Simulation summary

Pt (space group Fm-3m, No. 225), Pt-site Y at the energy barrier top for 1/6[11-2] shear on (111) by PBEsol on r²SCAN geometries (remark: not checked against measurements) → segregation energy (on the site nearest the fault plane, negative if bound) -0.254 eV
Ti (space group P63/mmc, No. 194), Ti-site Mg at the energy barrier top for 1/3[-12-10] shear on (10-10) by r2SCAN meta-GGA (remark: not checked against measurements; this method probably overstates the magnetism) → segregation energy (on the site nearest the fault plane, negative if bound) -0.098 eV, segregation energy (on the lowest site near the fault, negative if bound) -0.103 eV
C in place of one Al atom 2.9 Å below the Al-terminated NiAl(100) surface by r²SCAN+rVV10 on rescaled rev-vdW-DF2 geometries (remark: the same calculation in rev-vdW-DF2 missed its lab check on pure metals; metastable, as a structure with a displaced host atom lies lower; reference state: a host atom moved far off its site; reference state: metastable, as a structure with a displaced host atom lies lower) → segregation energy (from the like site 5.7 Å deep, negative if this site is favored) -0.32 eV